Simulation summary

compound & space group & functional & density [g/cm³] & energy above competing phases [meV/atom] & cohesive energy [eV/atom] \\
\hline
tetragonal AgRbTe & P4/nmm, tetragonal & r2SCAN+rVV10 & 5.54 & 30 & 2.88 \\
orthorhombic V$_{2}$SnO$_{5}$ & Pmmn, orthorhombic & r2SCAN+rVV10 & 5.04 & 97 & 5.77 \\